r²SCAN gives Ti3BO (space group P21/c, #14) a formation energy per atom of -1.55 eV per atom.